Simulation summary

crystal  space group  method  result
RbCrBr3  P63/mmc  DFT-PBE  average volume per atom 31.7 Å³ per atom
monoclinic CsKAs2O6  P21  DD-r2SCANH with spin-orbit coupling  calculated band gap Eg 8.08 eV